Task: estimate the WC result for Zr3InN in No. 47.
Answer: electronic density of states near the Fermi level (within about 0.2 eV) 0.691 states/eV per atom

Q: What does LDA give for In3GaN2SbP in No. 8?
A: The electronic density of states near the Fermi level (within about 0.2 eV) is 0.123 states/eV per atom.

Q: What does r²SCAN give for V2RhC in No. 160?
A: The electronic density of states near the Fermi level (within about 0.2 eV) is 0.675 states/eV per atom, the avg. Fermi velocity vF is 2.872 10⁵ m/s, the polarization-averaged intraband plasma energy is 4.053 eV, the free-carrier plasma energy in the ab plane is 4.634 eV, the unscreened plasma frequency along c is 2.516 eV and the ⟨ρλ⟩ (orientational average) is 11.31 10⁻¹⁶ Ω m².

Q: What does HISS give for TiNi5P in No. 123?
A: The electronic density of states near the Fermi level (within about 0.2 eV) is 0.306 states/eV per atom.

Task: estimate the BEEF-vdW result for LaAu2Sn2 in P21/m (remark: doubtful).
Answer: electronic density of states near the Fermi level (within about 0.2 eV) 0.414 states/eV per atom

Q: What does HSE06 give for Ti2TaC3 in Immm?
A: The electronic density of states near the Fermi level (within about 0.2 eV) is 0.202 states/eV per atom.

Task: estimate the revTPSS result for L12 Ni3Sn in Pm-3m (+1.5% biaxial strain in the (001) plane).
Answer: electronic density of states near the Fermi level (within about 0.2 eV) 0.662 states/eV per atom, avg. Fermi velocity vF 1.550 10⁵ m/s, E_strained − E_unstrained 4.302 meV per atom and average of the two in-plane principal stresses (tension taken as positive) 3.765 GPa

Q: What does LDA give for IrPd in P-6m2?
A: The electronic density of states near the Fermi level (within about 0.2 eV) is 1.626 states/eV per atom and the avg. Fermi velocity vF is 3.080 10⁵ m/s.